Calculated properties

compound, symmetry, system, theory, remark, result
cubic Cu, "Fm-3m, #225", "solute element Co at the (100)-oriented free surface, unreconstructed vicinal (9 -1 1) surface, steps along [011], terrace width 11.4 Å, one Co atom per 7.6 Å of step length", LDA on rescaled PBEsol geometries, the same calculation in r2SCAN+rVV10 missed its lab check, "step binding energy (most stable step site vs. most stable terrace site, positive if the step is favored) 0.28 eV; change in step energy per unit length on moving Co from the terrace to the step -37 meV/Å; log₁₀ of the step/terrace Boltzmann population ratio per site at 25 °C (lowest-energy site of each, dilute limit) 4.7; log₁₀ of the step/terrace Boltzmann population ratio per site at 200 °C (lowest-energy site of each, dilute limit) 2.9; log₁₀ of the step/terrace Boltzmann population ratio per site at 400 °C (lowest-energy site of each, dilute limit) 2.1"
gallium arsenide GaAs, "F-43m, #216", "ordered substitutional alloy with Ge occupying 1/8 of the Ga sites, charge-neutral Ga7GeAs8 cell with F-43m symmetry, sheared on the (111) plane in the [11-2] direction, remaining stresses relaxed to zero", GGA-PBEsol, -, true shear stress τ at γ = 21% 3.29 GPa; true shear stress τ at γ = 24.5% 3.65 GPa; true shear stress τ at γ = 28% 3.94 GPa; true shear stress τ at γ = 31.5% 4.09 GPa; true shear stress τ at γ = 33.4% 4.10 GPa; true shear stress τ at γ = 35% 4.09 GPa
"GeH(OH)2-GeH3 + H2O + H3O⁺ in water, Ge-Ge bond cleavage by acid hydrolysis (cluster model of germanium)", -, "direct mechanism with no adduct intermediate, 3 additional explicit waters, etchant concentration 1 mol/L", ωB97M-V/C-PCM//B3LYP-D4, "this method missed its lab check; probably too high, as the hydronium must stay beside the bond; ωB97M-V's barriers for Ge and SiGe are far above those from measured etch rates", "Gibbs energy of activation at 25 °C taken as the largest increase from the reactants or any preceding minimum 214.3 kJ mol⁻¹; log10 k (Eyring, per bond, k in s⁻¹, 25 °C, 1 M etchant) -24.7"
nitrogen vacancy with an added hydrogen atom near the interface of Si3N4 deposited on the polar faces of Al0.25Ga0.75N, -, "N-face (000-1) Al0.25Ga0.75N/a-Si3N4 interface 2, 1.4 Å into the Si3N4", r²SCAN, one site in one model; one charge is only metastable; the same calculation in HSE06 missed its lab check, (+1/0) charge transition level above the VBM of Al0.25Ga0.75N 0.17 eV
amorphous In-Ga oxide (In:Ga = 1:2), -, "Ga atom (bonded to 5 O at 1.87 to 2.34 Å), defect-free, quenched sample 5", HSE06 on r2SCAN geometries, such values missed their lab check; a learned potential made the glass, C_Q (e²qQ/h) of ⁷¹Ga -13.8 MHz
CH on S's site in free-standing monolayer 1T-ZrS2, -, -, HSE, -, most positive thermodynamically stable charge 1 e; q_min (stable charge states) -1 e
interstitial H atom in the vicinity of the a-HfO2/a-Al2O3 interface, -, "1.1 Å from interface 1 in a-Al2O3, bonded to 1 O for q = +1 and to 1 Al + 1 Hf for q = -1", r²SCAN, one site in one model; a metastable level in HSE06; the same calculation in HSE06 missed its lab check, 0/-1 CTL referenced to the VBM of amorphous HfO2 1.33 eV
adsorbed Al(CH3)3Cl on Ni(111), -, -, rev-vdW-DF2, a bond is so stretched that an adsorbate may be little more than its pieces, sum of net atomic Bader charges over the adsorbate 0.04 e; Δφ on adsorption at 0.85 nm² per adsorbate -0.68 eV; highest harmonic vibrational frequency of the adsorbate 3016 1/cm
the product complex of the gas-phase ligand exchange TaHI4 + SiH4 → TaH2I3 + SiH3I, -, singlet, r2SCAN-D4//ωB97X-D3(BJ), not checked against measurements, relative enthalpy ΔH at 298 K (isolated reactants taken as zero) 50.2 kJ mol⁻¹
cubic BN, "F-43m, #216", "magnesium incorporated on the boron sublattice next to a nitrogen-site vacancy (Mg_B–V_N), charge +1, spin 1/2, about C3v symmetry, nucleus: B with 3 N at 1.48 to 1.49 Å, with the most spin, mean of 3 alike", HSE, in a test radical the isotropic part was over 25% off the all-electron value, smallest-magnitude principal value of the ¹¹B hyperfine tensor -2.90 MHz; intermediate-magnitude principal value of A(¹¹B) -3.04 MHz; largest-magnitude principal value of the ¹¹B hyperfine tensor 27.5 MHz; core polarisation term of the ¹¹B isotropic HFCC -12.1 MHz
amorphous 1:2:1 indium-gallium-zinc oxide, -, "O atom (bonded to 3 Ga; 3.53 Å from the defect) at interstitial H (charge +1; as a hydroxyl; nearest metals Ga at 2.3 Å, Ga at 2.4 Å, In at 2.8 Å, Ga at 2.9 Å and In at 3.0 Å)", HSE06 on r2SCAN geometries, such values missed their lab check; a learned potential made the glass; includes a lasting rearrangement of the glass, ¹⁷O quadrupole coupling constant (C_Q) 5.92 MHz
rhombohedral YOF, R-3m, S on F's site, G0W0 from r2SCAN + r2SCAN relaxation energies, an unsure finite-size correction; the host's gap may be too narrow; not converged with the cell's size; not checked against measurements, (+5/+3) charge transition level above the VBM 2.24 eV; (+3/+1) charge transition level above the VBM 2.26 eV
non-crystalline Ga-Zn oxide of metal composition Ga:Zn = 5:1, -, "O atom (bonded to 2 Ga and 1 Zn; 3.75 Å from the defect) at an O vacancy holding one H (charge -1; as H on metal; the missing O was bonded to 3 Ga; nearest metals Ga at 1.6 Å, Ga at 1.7 Å, Ga at 2.1 Å, Ga at 3.2 Å and Ga at 3.6 Å)", LAK on r2SCAN geometries, such values missed their lab check; a learned potential made the glass; metals trap two of the electrons, ¹⁷O quadrupole coupling constant (C_Q) 4.05 MHz
the reaction MoO2(acac)2* + O* → MoO2(acac)* + CH3C(O)2CHC(CH3)O* on Mo(111), -, acac: acetylacetonate, harmonic transition-state theory on r2SCAN+rVV10//rev-vdW-DF2, "the same calculation in rev-vdW-DF2 missed its lab check on barriers; the saddle is only one stage's, and another may be higher; the barrier may be too low, as DFT didn't follow the whole path; DFT didn't follow the whole path", "log10 k_fwd (s⁻¹ per site, unit coverages) at 200 °C -2.4; log10 k_fwd (s⁻¹ per site, unit coverages) at 300 °C 0.3; log10 k_fwd (s⁻¹ per site, unit coverages) at 400 °C 2.1"
free-standing (211) slab of antipolar orthorhombic (Pbca) Hf0.5Zr0.5O2 with 5 cation layers, -, "indices defined for lattice constants 10.0, 5.2, 5.1 Å, hafnium and zirconium occupying alternate planes, double-sided adsorption with 3 HF per side in a 90 Å² cell", PBEsol on r2SCAN+rVV10 geometries, not checked against measurements; sensitive to the arrangement of H, magnitude of the vacuum-level offset between the two faces 0.66 eV
the gas-phase ligand exchange ReF6 + Zn(C2H5)2 → Re(C2H5)F5 + Zn(C2H5)F, -, -, ωB97M-V//ωB97X-D3(BJ), not checked against measurements; strong spin-orbit coupling is left out, "enthalpy of reaction at 298 K -46.0 kJ mol⁻¹; reaction Gibbs free energy (T = 100 °C, p = 1 bar) -47.6 kJ mol⁻¹; reaction Gibbs free energy (T = 200 °C, p = 1 bar) -48.1 kJ mol⁻¹; reaction Gibbs free energy (T = 300 °C, p = 1 bar) -48.7 kJ mol⁻¹; reaction Gibbs free energy (T = 400 °C, p = 1 bar) -49.2 kJ mol⁻¹"
CaF2, Fm-3m, "Mg migration by the interstitial mechanism, path: the lowest for long-range travel, charge +2", HSE, a rival form or path lies close; not checked against measurements, "migration volume (positive if pressure raises the barrier) 12.3 Å3; biaxial strain sensitivity of the activation energy for migration, (001) plane, tension positive, signed minimum over orientations -131 meV/%; dE_m/dε for in-plane biaxial strain, (001) plane (ε > 0 in tension, max. over orientations) -77 meV/%; smallest signed change in migration barrier per unit tensile strain over all orientations, uniaxial stress along [110] -64 meV/%; max. dE_m/dε over orientations (uniaxial stress ∥ [110], tensile ε > 0) 24 meV/%"
"aqueous conversion of [Sn(C2H3O2)2(OH)2(H2O)2] (octahedral, singlet, ligand bound by 2 carboxyl O) to [Sn(C2H3O2)2(OH)2(H2O)] (octahedral, singlet, ligand bound by 3 carboxyl O)", -, "balanced by liquid water; ligand, in any protonation state: acetate", ωB97M-V/SMD//B3LYP-D4 with no outer waters, not checked against measurements, standard Gibbs free energy change at 25 °C -4.9 kJ mol⁻¹
amorphous 2:1:2 indium-gallium-zinc oxide, -, "In atom (with a share of the trapped electrons; neighbours O at 2.23, 2.25, 2.25, 2.27 and 2.35 Å; nearest metal Zn at 2.96 Å; 1.68 Å from the defect) at an O vacancy (charge 0; the missing O was bonded to 2 In and 1 Zn; nearest metals In at 1.7 Å, In at 1.9 Å, Zn at 2.0 Å, Zn at 2.9 Å and Ga at 3.6 Å)", LAK on r2SCAN geometries, "such values missed their lab check, which had only other elements; a learned potential made the glass", indium-115 quadrupolar coupling C_Q -120 MHz; quadrupolar asymmetry 0.58
non-crystalline Ga-Zn oxide of metal composition Ga:Zn = 1:1, -, "Ga atom (with a share of the trapped electrons; neighbours O at 1.88, 1.90 and 1.99 Å; nearest metal Zn at 2.34 Å; 4.6 Å from the defect) at interstitial H (charge -1; as a hydroxyl; nearest metals Zn at 2.5 Å, Zn at 2.6 Å, Zn at 3.0 Å, Ga at 3.0 Å and Zn at 3.2 Å)", LAK on r2SCAN geometries, such values missed their lab check; a learned potential made the glass; metals trap two of the electrons, C_Q (e²qQ/h) of ⁷¹Ga -33.5 MHz; quadrupolar asymmetry 0.51
4H-SiC, -, "phosphorus incorporated on the carbon sublattice next to vanadium incorporated on the silicon sublattice, 4H polytype, charge +1, spin 1/2, on the quasi-cubic site of C and the quasi-cubic site of Si, about Cs symmetry, nucleus: C with 3 Si at 1.87 to 1.91 Å and 1 V at 1.89 Å, 1.89 Å from the atom with the most spin", r2SCAN on HSE06 geometries, in a test radical the isotropic part was over 25% off the all-electron value, ¹³C isotropic hyperfine parameter a_iso -19.2 MHz; ¹³C anisotropic hyperfine parameter b (A∥ = a + 2b) -2.24 MHz
amorphous Ga-Zn oxide (Ga:Zn = 1:2), -, "O atom (bonded to 2 Ga and 2 Zn; 3.96 Å from the defect) at interstitial H (charge -1; as a hydroxyl; nearest metals Ga at 2.3 Å, Zn at 2.4 Å, Zn at 2.6 Å, Zn at 2.7 Å and Zn at 3.0 Å)", HSE06 on r2SCAN geometries, "such values missed their lab check; a learned potential made the glass; metals trap two of the electrons, and in HSE06 such forms are almost never as stable as charge +1; includes a lasting rearrangement of the glass", ¹⁷O quadrupole coupling constant (C_Q) 3.22 MHz
ligand redistribution TiHI3(g) + BH3(g) → TiH2I2(g) + BH2I(g), -, -, PW6B95-D3(BJ)//ωB97X-D3(BJ), not checked against measurements, enthalpy of reaction at 298 K 119.1 kJ mol⁻¹
regular C-C bond with an added F atom near the SiO2/polar-face 4H-SiC interface (model 4), -, "4H-SiC(0001) Si-face/SiO2, interface no. 1, 1.1 Å on the semiconductor side", TASK, one site in one model; the passivant doesn't stay bonded at the defect; the defect moves or rebonds away from this site; its depth differs with its charge; the same calculation in HSE06 missed its lab check, +1/-1 trap level above the valence band edge of 4H-SiC 0.88 eV